Compound & Symmetry & Method & Result \\
\hline
orthorhombic Ba$_2$BiO$_5$Sc & Cmc2$_1$ & r²SCAN & electrons per atom (filled shells, Sc 3d) 1.3; band centre from the valence band top (filled shells, Sc 3d) -2.46 eV; electrons per atom (filled shells, O 2p) 5.2; band centre from the valence band top (filled shells, O 2p) -1.96 eV \\
Rb4Ca3H10 & I4/mmm & r²SCAN & electrons per atom (filled shells, Rb 4p) 6.0; band centre from the valence band top (filled shells, Rb 4p) -9.97 eV; electrons per atom (filled shells, H 1s) 1.6; band centre from the valence band top (filled shells, H 1s) -0.60 eV \\
tetragonal Al$_2$GaTi$_5$ & I4/mmm & r²SCAN & nearest neighbours (Al–Al) 2.80 Å; nearest neighbours (Ti–Ga) 2.80 Å; nearest neighbours (Ti–Ti) 2.80 Å \\
hexagonal BaGa$_6$Y$_2$ & P6/mmm & r²SCAN & absorption of a small sphere in water (400 to 700 nm) 14 μm²/μm³; absorption of a small sphere in water (700 to 1350 nm) 5.3 μm²/μm³ \\